We ran r2SCAN ΔSCF on r2SCAN+rVV10 geometries on a C atom (in C9H21HfO3; bonded to H, O and 2 C; one of 3 alike) of the adsorbed product of the step O-H* + Hf(OiPr)4 → O-Hf(OiPr)3* + iPrOH on (101)-oriented α-cristobalite SiO$_2$ with a single-silanol surface concentration of 4.9 × 10¹⁴ cm⁻² (coverage 0.61 per nm²) (remark: its lab check passed, but had no case like this; the product may have lower forms) and found that its C 1s core-level binding energy (CLBE, from the surface's pre-adsorption vacuum level, aligned to one measured peak) is 291.87 eV.